DFT results

[HSE06 hybrid DFT] an O vacancy near the interface of amorphous La2O3 on amorphous SiO2, 5.8 Å into the amorphous SiO2 from interface 2, at a site bonded to 2 Si (remark: one site in one model; shallow levels aren't counted; includes a wider rearrangement of the stack): q(E_F = E_VBM), a-La₂O₃ = 2 e, q(E_F = E_CBM), a-La₂O₃ = 0.00 e